DFT results

NaSi2O4(OH) in Pc
functional: DFT (r2SCAN)
net magnetic moment μ: 0.0 μ_B/atom